{"formula": "CaGe(PO4)2", "sg": "C2/c, #15", "xc": "r2SCAN+rVV10", "shear modulus [GPa]": 65, "Young's modulus [GPa]": 159}
{"formula": "(001)-oriented Cs5P2I surface", "sg": "I4/mcm, #140", "xc": "r2SCAN+rVV10", "remark": "may be polar", "surface energy [J/m²]": 0.21}